Calculated properties

## the aqueous cleavage of the Si-O bond of Si(OH)2-O in the ring Si(OH)2O(SiH2O)2 (a cluster model of strained SiO2) by F⁻ with NH4⁺, 3 further explicit waters, etchant at 1 mol/L, its parts already together, associative path
ωB97M-V/SMD//B3LYP-D4 results
remark: this method missed its lab check; the change with temperature is unreliable
Gibbs energy of activation at 80 °C taken as the largest increase from the reactants or any preceding minimum: 57.7 kJ mol⁻¹
log10 of the Eyring rate constant per bond (s⁻¹) at 80 °C and 1 M preassociated etchant: 4.3

## amorphous mixed oxide of indium, gallium and zinc in the atomic proportions 1:1:4, O atom (bonded to 2 Ga and 1 Zn; 2.91 Å from the defect) at an O vacancy holding one H (charge +1; as H on metal; the missing O was bonded to 1 Ga and 2 Zn; nearest metals Ga at 1.8 Å, Zn at 2.1 Å, Zn at 2.8 Å, Zn at 3.2 Å and Zn at 3.3 Å)
HSE06 on r2SCAN geometries results
remark: such values missed their lab check; a learned potential made the glass
NQCC C_Q for ¹⁷O: 5.00 MHz